Computed values

crystal & symmetry & system & method & result \\
\hline
orthorhombic WPdPt & Cmcm & +3.6% biaxial strain in the (100) plane & vdW-DF3-opt1 & near-Fermi-level density of states (DOS, window half-width ≈ 0.2 eV) 0.662 states/eV per atom \\
SnGe9 & I-4m2 & - & optPBE-vdW & near-Fermi-level density of states (DOS, window half-width ≈ 0.2 eV) 0.061 states/eV per atom \\
WIr2Ni & P4/mmm & - & DFT-r2SCAN & near-Fermi-level density of states (DOS, window half-width ≈ 0.2 eV) 0.934 states/eV per atom; Fermi-surface average of v$_F$ 2.987 10⁵ m/s \\
cubic ZrAuCuIn & F-43m & - & HSE03 & near-Fermi-level density of states (DOS, window half-width ≈ 0.2 eV) 0.333 states/eV per atom; Fermi-surface average of v$_F$ 7.076 10⁵ m/s; Voigt–Reuss–Hill shear modulus 39.04 GPa; VRH Young's modulus 106.3 GPa; single-crystal elastic constant C11 151.3 GPa; single-crystal elastic constant C12 116.5 GPa \\